Calculated properties

Within RPBE//rev-vdW-DF2, the reaction 1/2 [RhCl(CO)2]2(g) + 1/4 Si2H6(g) → Rh(s) + 1/2 SiCl2(g) + 2 CO(g) + 3/4 H2(g) (remark: this method missed its lab check, putting depositions too far uphill) is found to have a ΔG_rxn (200 °C, each gas at 1 bar) of -0.16 eV.
Within r2SCAN meta-GGA, Al at the Mo/TaN coincidence phase boundary, (110) plane of Mo against the N-terminated (0001) plane of WC-type TaN (one solute atom per 1.05 nm², matched at 15:14 surface cells, rotated by 0.4°, TaN strained by 1.4% and -0.7%) (remark: not checked against measurements; an idealized interface, with no sites tried inside the TaN) is found to have a segregation energy at the most stable site, relative to a substitutional site in bulk Mo (negative = favorable segregation) of -0.12 eV.
Within HSE06-D3(BJ)//r2SCAN+rVV10, the etch step (*N)2(*NH)SiCl + HF(g) + H2O(g) → (*N)2SiClF···*NH2 + H2O(g) (HF adding across the Si-N back bond (to *NH), with H2O as the proton's relay) on β-phase Si₃N₄ (0001) surface functionalized with NH₂ at 6.0 groups/nm² and NH at 6.0 groups/nm² (1.50 nm² cell) (remark: r2SCAN+rVV10 missed its lab check on barriers) is found to have an activation barrier relative to the adsorbed reactants of 1.72 eV, a transition-state energy relative to the separated reactants of 0.39 eV and a back-reaction barrier from an intermediate of 0.97 eV.
Within r2SCAN on HSE06 geometries, O on N's site next to O on N's site in wurtzite AlN in P63mc (charge -1, spin 1/2, about C1 symmetry, nucleus: N with 4 Al at 1.87 to 1.93 Å, 1.93 Å from the atom with the most spin) (remark: this charge is never the stable one) is found to have a ¹⁴N NQCC of 0.22 MHz and a Voronoi spin population of the atom of 0.050 electrons.
Within r2SCAN+rVV10, the band of the torsion of CH3 bonded to N (mixed with the skeletal bend at Hf bonded to C and three N; Hf-N stretch of N bonded to two C and Hf; the lower in wavenumber of 2 such; one mode per cell) at the reacting site after the step C-H* + Hf(NMe2)4 → C-Hf(NMe2)3* + HNMe2 on diamond(111), with one H on each top C atom (0.9 nm² cell) (remark: the product may have lower forms; less sure, as it couples to atoms that were held) is found to have a proportion of the band due to the named motion of 40 %.
Within ωB97X-D3(BJ), the gas-phase silylation reaction Ti(CH₃)Cl₃ + SiH₂Cl₂ → Ti(SiHCl₂)Cl₃ + CH₄ is found to have a d(Ti-C) for the reacting bond of reactant 1 of 2.01 Å, a Mayer bond index for the Ti-C bond that reacts in the first reactant of 1.20, a Hirshfeld charge of Ti in the first reactant of 0.45 e, a length of the reacting H–Si bond in the second reactant of 1.47 Å and a BO_Mayer(H–Si) of the reacting bond in reactant 2 of 0.94.
Within transition-state theory on rev-vdW-DF2//r2SCAN+rVV10, the reaction O-VOCl2* + NH3 → O-VOCl(NH2)* + HCl (co-reactant's ligand exchange; following O-H* + VOCl3 → O-VOCl2* + HCl; the grafted V is bonded to one O of the surface) on α-cristobalite SiO₂(101) with 4.9 single Si-OH groups per nm² (1.63 nm² cell) (remark: r2SCAN+rVV10 missed its lab check on barriers; the products lie above the transition state) is found to have a log10 of the gas-surface reaction rate in s⁻¹ per free site at a reactant gas pressure of 1 Torr and 100 °C of -0.2, a log10 of the gas-surface reaction rate in s⁻¹ per free site at a reactant gas pressure of 1 Torr and 200 °C of 0.1, a log10 of the gas-surface reaction rate in s⁻¹ per free site at a reactant gas pressure of 1 Torr and 300 °C of 0.4, a log10 of the gas-surface reaction rate in s⁻¹ per free site at a reactant gas pressure of 1 Torr and 400 °C of 0.5, a log10(k/s⁻¹) from the adsorbed state at 100 °C of 1.6 and a log10(k/s⁻¹) from the adsorbed state at 200 °C of 4.0.
Within optB88-vdW//rev-vdW-DF2, atomic H adsorbed on Ru(10-15) precovered with 11.8 H per nm² (1.69 nm² cell) (remark: the same calculation in rev-vdW-DF2 missed its lab check on clean surfaces) is found to have a formation energy relative to H₂(g) of -0.21 eV.
Within r2SCAN meta-GGA, a Si-centred dangling bond with C₃ back-bonds near the nitrogen-incorporated SiO₂/4H-SiC polar-face interfaces (0.7 Å into the 4H-SiC from interface 1, the Si face, (0001), of 4H-SiC against nitrided SiO2, total charge 0, reaction: Si-F + H2O → Si-OH + HF) (remark: one path at one site in one model; an end point may not be fully relaxed; the path dips below its start; only H's modes are counted, with one too many at the saddle; not checked against measurements) is found to have a zero-point vibrational energy (ZPVE) correction to the forward barrier height, with H of -0.079 eV, a zero-point vibrational energy (ZPVE) correction to the forward barrier height, deuterium case of -0.056 eV, a change in reverse barrier height due to zero-point energy, H case of -0.047 eV, a ΔE_ZPE,rev (D) of -0.033 eV, a ZPE correction to the reaction energy (H) of -0.032 eV and a zero-point energy correction to the reaction energy, with deuterium of -0.023 eV.
Within binary-encounter-Bethe (BEB) theory on Hartree-Fock orbitals with an ωB97M-V threshold, gaseous Cr(CO)5(SMe2) (name: pentacarbonyl(dimethyl sulfide)chromium) (remark: not checked against measurements; its ionization threshold is unsure) is found to have a Maxwell-averaged electron ionisation rate coefficient ⟨σv⟩ at Te = 2 eV of 9.2e-16 m³/s, a Maxwell-averaged electron ionisation rate coefficient ⟨σv⟩ at Te = 3 eV of 5.2e-15 m³/s, a Maxwell-averaged electron ionisation rate coefficient ⟨σv⟩ at Te = 5 eV of 2.8e-14 m³/s and a Maxwell-averaged electron ionisation rate coefficient ⟨σv⟩ at Te = 10 eV of 1.5e-13 m³/s.
Within r2SCAN with HSE06 band edges, Pt substituting for La in hexagonal La₂O₃ (remark: spin-orbit coupling matters here, and is left out; less sure for a partly filled d or f shell; r2SCAN misplaces the host's 4f levels; a charge may not be stable; an unsure finite-size correction; the carriers may be the host's own; the host's gap may be too narrow) is found to have a (5+/6+) charge transition level above the VBM of 0.23 eV and a (5+/6+) charge transition level below the CBM of 5.05 eV.
An In atom (bonded to 6 O; 3.62 Å from the defect) at an O vacancy with one H 3.6 Å away (charge -1; as H on metal; the missing O was bonded to 3 In and 1 Ga; the metals nearest to the vacant site are Ga at 1.3 Å, In at 1.7 Å, In at 2.6 Å, In at 2.6 Å and In at 3.7 Å) in In-Ga-O in the amorphous phase (In:Ga at. ratio 3:1) was studied in r2SCAN meta-GGA (remark: not checked against measurements; a learned potential made the glass; metals trap two of the electrons, and in HSE06 such forms are almost never as stable as charge +1; without the cell's charged background, about 0.2 eV higher per unit of positive charge; with the core hole its sign may differ), where its initial-state contribution to the In 1s binding energy shift from the average over In atoms in the defect-free film equals -0.17 eV and its ΔEB(In 1s, initial state) with respect to the same site in the defect-free cell equals 0.01 eV.
Fe substituting for Sn in tetragonal rutile SnO₂ (net spin 3 μB at charge +1 and 4 μB at charge 0) was studied in r2SCAN + one-dimensional multiphonon theory with HSE06 coupling (remark: a lower electronic state was found; from an extrapolated curve; other routes probably dominate; such values missed their lab check badly, and real capture can be far faster), where its electron-capture cross section of the +1 charge state at 300 K, direct multiphonon process equals 8.3e-16 cm².
tin segregated at the W(001)∥TiN(001) coincidence interface (most stable interstitial site, one solute atom per 0.80 nm², matched at 8:9 surface cells, rotated by 45°, TiN strained by -0.2% and -0.2%) was studied in r2SCAN meta-GGA (remark: not checked against measurements; an idealized interface, with no sites tried inside the TiN), where its E_seg vs. substitutional solute in bulk W (E_seg < 0: segregation favored) equals -1.23 eV.
Pca2₁ HfO₂ with 6.25% Sc on cation sites, compensated by vacancies on 1.56% of O sites ((111) film at +1% biaxial strain, one quasi-random Hf30Sc2O63 cell, uniform polarization reversal through the tetragonal structure) was studied in r2SCAN+rVV10 (remark: the tetragonal structure is distorted), where its volume per cation at the transition state equals 33.34 Å^3 and its calculated band-gap energy (at the transition state) equals 4.51 eV.
Within HISS, near-interface O vacancy in HfO₂/GaAs(110) (4.2 Å into the amorphous HfO2 from interface 1, the upper (110) face of GaAs against HfO2, at a site bonded to 4 Hf) (remark: one site in one model; a metastable level in HSE06; includes a wider rearrangement of the stack; not converged with the cell's size; the same calculation in HSE06 missed its lab check) is found to have a (+1/0) charge transition level above the VBM of GaAs of 0.25 eV.
An O atom (bonded to 2 In, 1 Ga and 1 Zn; 2.85 Å from the defect) at interstitial H (charge -1; as H on metal; nearest metals Ga at 1.5 Å, Ga at 2.7 Å, Ga at 2.8 Å, Ga at 3.2 Å and Zn at 3.3 Å) in InGaZnO₄ in a low-density amorphous state at 5.53 g/cm³ was studied in r2SCAN meta-GGA (remark: such values missed their lab check; a learned potential made the glass; usually not the lowest form at this charge; includes a lasting rearrangement of the glass), where its ¹⁷O quadrupolar coupling constant C_Q equals -2.02 MHz and its electric field gradient asymmetry parameter equals 0.87.
Within PBEsol on HSE06 geometries, Sb on Ge's site next to a vacancy of Ge in diamond-cubic Ge in Fd-3m (at the measured lattice, charge -2, spin 1/2, about Cs symmetry, nucleus: Ge with 3 Ge at 2.48 to 2.53 Å, with the most spin, mean of 2 alike) (remark: probably depends on the cell's size; the isotropic part lacks core polarization) is found to have an isotropic hyperfine coupling A_iso of the ⁷³Ge nucleus of -103 MHz and a ⁷³Ge dipolar hyperfine constant T (A∥ = a_iso + 2T) of -4.12 MHz.
Within r2SCAN+rVV10, an isolated slab of 10 cation layers cleaved from bulk α-Ga₂O₃ (corundum, R-3c) along the (10-10) plane (indexed on a 5.0 × 5.0 × 13.4 Å cell, with 3 HF taken up on each face per 67 Å² cell) (remark: not checked against measurements) is found to have a CN_eff (cation layer 1 from the surface, two-face average) of 4.7, a CN_eff (cation layer 2 from the surface, two-face average) of 5.4, a CN_eff (cation layer 3 from the surface, two-face average) of 5.5, a CN_eff (cation layer 4 from the surface, two-face average) of 5.7 and a CN_eff (cation layer 5 from the surface, two-face average) of 5.7.
Al(CH3) adsorbed on Al/Rh-terminated RhAl(110) precovered with 5.9 Al(CH3) per nm² (1.01 nm² cell) was studied in rev-vdW-DF2 (remark: this method missed its lab check on clean surfaces), where its ΔEf (vs. Al(s), CH₄(g), H₂(g)) equals -0.01 eV and its shift in adsorption energy vs. the clean surface (positive if weaker) equals 0.94 eV.
Within DFT (PBEsol), diffusion of the Si self-interstitial along the Σ9 (221)[1-10] symmetric tilt grain boundary in fluorite CoSi2 (remark: not checked against measurements; the defect's lowest form includes an antisite, and might come apart) is found to have a point-defect segregation energy from bulk CoSi₂ (negative if exothermic) of -0.41 eV.
a short-circuited RuAl(110)/Hf₀.₅Zr₀.₅O₂(001)/RuAl(110) capacitor with a ferroelectric Pca2_1 film (8 cation planes thick, ordered alloy, CsCl-type RuAl strained to fit the film, abrupt single-domain model, polarization counted from cubic fluorite, with 1 O added for each outermost cation at its top interface, polarized toward the top interface, at the interface that the polarization points toward) was studied in r2SCAN+rVV10 (remark: not checked against measurements; the film reconstructed here), where its areal density of Zr(film)–Ru(electrode) contacts equals 6.3 per nm², its length of the shortest contact between zirconium in the film and ruthenium in the electrode equals 2.95 Å, its average Zr(film)–Ru(electrode) contact distance equals 3.31 Å, its areal density of Hf(film)–Al(electrode) contacts equals 5.0 per nm², its length of the shortest contact between hafnium in the film and aluminum in the electrode equals 2.95 Å and its average Hf(film)–Al(electrode) contact distance equals 3.06 Å.
An H atom (of a hydroxyl; nearest O at 0.987 and 1.74 Å; its O has In at 2.12 Å (which has 5 O), Zn at 2.17 Å (4 O), In at 2.35 Å (6 O)) at interstitial H (charge -1; as a hydroxyl; nearest metals In at 2.3 Å, Zn at 2.4 Å, In at 2.5 Å, In at 2.7 Å and In at 2.9 Å) in non-crystalline In–Ga–Zn oxide with [In]:[Ga]:[Zn] = 10:1:1 was studied in LAK on r2SCAN geometries (remark: such values missed their lab check, which had only other elements; a learned potential made the glass; it may ionize in a larger cell; metals trap two of the electrons, and in HSE06 such forms are almost never as stable as charge +1; includes a lasting rearrangement of the glass), where its ²H QCC (C_Q) equals 0.223 MHz and its electric field gradient asymmetry parameter equals 0.01.
A Cl atom (in ClH2Si; bonded to Si, and to Cu of the surface) of reacted SiH2Cl2 (split into ClH2Si (on Cu and O) and Cl (on Cu)) on bare Cu2O(111) (coverage 0.81 per nm²) was studied in PBEsol ΔSCF on r2SCAN+rVV10 geometries (remark: its lab check passed, but had no case like this; another termination may be more stable; the surface is metastable, as it has a lower form; includes a rearrangement of the slab; other products may be lower), where its Cl 2p3/2 BE (vs. E_vac of the adsorbate-free surface, one-point calibration to experiment) equals 205.31 eV.
Within r2SCAN meta-GGA, a Zn atom (with a share of the trapped electrons; neighbours O at 1.94, 1.99 and 2.01 Å; nearest metal In at 2.61 Å; 2.53 Å from the defect) at an O vacancy holding one H (charge -1; as H on metal; the missing O was bonded to 1 Ga and 2 Zn; nearest metals Ga at 1.8 Å, Zn at 1.9 Å, Zn at 2.5 Å, Ga at 2.9 Å and Zn at 3.4 Å) in non-crystalline In–Ga–Zn oxide with [In]:[Ga]:[Zn] = 1:3:6 (remark: not checked against measurements; a learned potential made the glass; it may ionize in a larger cell; metals trap two of the electrons, and in HSE06 such forms are almost never as stable as charge +1; without the cell's charged background, about 0.2 eV higher per unit of positive charge; with the core hole its sign may differ) is found to have an initial-state contribution to the Zn 1s binding energy shift from the average over Zn atoms in the defect-free film of 0.62 eV and a ΔEB(Zn 1s, initial state) with respect to the same site in the defect-free cell of 0.89 eV.
O on N's site next to a vacancy of B in BN in F-43m (charge -1, spin 1/2, about Cs symmetry, nucleus: B with 4 N at 1.51 to 1.59 Å, 1.51 Å from the atom with the most spin) was studied in DD-PBE0 on HSE06 geometries, where its ¹¹B isotropic HFCC equals -18.0 MHz, its dipolar hyperfine coupling T of ¹¹B (A∥ = a_iso + 2T) equals 2.57 MHz, its CQ(¹¹B) equals 0.48 MHz and its Voronoi spin population of the atom equals -0.008 electrons.
the Ni(CH₂CHCH)* → Ni* + CH₂CHCH* step on a NiAl(110) surface terminated by both Al and Ni and precovered with 6.4 Al(CH₃) per nm² (0.94 nm² cell) was studied in rev-vdW-DF2 (remark: the layer rearranges into a higher form than its reference, and a lower one may exist), where its breaking Ni-C bond distance at the TS equals 3.19 Å, its rigid-slab imaginary frequency at the first-order saddle point, given as a positive number equals 38 1/cm, its net adsorbate charge at the transition state from Bader analysis equals -2.33 e and its zero-point energy correction to the forward activation energy equals -0.01 eV.
Al substituting for Ga next to Cd substituting for Ga in wurtzite GaN in #186 (charge 0, spin 1/2, about Cs symmetry, nucleus: Ga with 4 N at 1.94 to 1.95 Å, 3.52 Å from the atom with the most spin) was studied in r2SCAN on HSE06 geometries (remark: the isotropic part lacks core polarization; in a test radical the isotropic part was over 25% off the all-electron value), where its ⁶⁹Ga isotropic hyperfine coupling equals -18.7 MHz and its anisotropic part (A∥ − a_iso)/2 of the ⁶⁹Ga hyperfine interaction equals 0.51 MHz.
Within PBEsol with a finer k-mesh on r2SCAN+rVV10 geometries, a polar Pca2_1 Hf₀.₅Zr₀.₅O₂(001) slab between the (110) faces of two tungsten electrodes shorted together (8 cation planes thick, ordered alloy, bcc W strained to fit the film, abrupt single-domain model, polarization counted from cubic fluorite, with Hf in place of all the outermost cations at its top interface, at the bottom electrode) (remark: the same calculation in r2SCAN+rVV10 missed its lab check; includes any change in the interface's bonding) is found to have an electron barrier with polarization pointing away from the electrode minus that with it pointing toward the electrode of -0.48 eV.
the reaction NiH(tmeda)Cl* → Ni(tmeda)Cl* + H* on Al-terminated Ni2Al3(10-11) (tmeda: tetramethylethylenediamine) was studied in optB88-vdW//rev-vdW-DF2 (remark: the same calculation in rev-vdW-DF2 missed its lab check), where its intrinsic activation energy of the surface step, from the adsorbed reactant equals 0.49 eV.
Ga-doped wurtzite CdS (P6₃mc) with Ga on 2.78% of the Cd sites (5.5×10²⁰ cm⁻³) (periodic array of neutral dopants, at the undoped r2SCAN+rVV10 lattice, no spin-orbit coupling) was studied in LAK on r2SCAN geometries (remark: not checked against measurements), where its impurity scattering potential for electrons (rms matrix element times cell volume) at q = 0.47 Å⁻¹ and 0.85 eV from the conduction band edge equals 160 eV Å³.
Within r2SCAN meta-GGA, an O atom (bonded to 4 In; to 3 In without the defect; 3.75 Å from the defect) at interstitial H (charge -1; as a hydroxyl; nearest metals In at 2.6 Å, In at 2.6 Å, In at 2.6 Å, Ga at 2.7 Å and Zn at 2.9 Å) in non-crystalline In–Ga–Zn oxide with [In]:[Ga]:[Zn] = 5:1:6 (remark: not checked against measurements; a learned potential made the glass; it may ionize in a larger cell; metals trap two of the electrons, and in HSE06 such forms are almost never as stable as charge +1; includes a lasting rearrangement of the glass; without the cell's charged background, about 0.2 eV higher per unit of positive charge; with the core hole its sign may differ) is found to have an initial-state contribution to the O 1s binding energy shift from the average over O atoms in the defect-free film of -0.43 eV and a ΔEB(O 1s, initial state) with respect to the same site in the defect-free cell of 0.21 eV.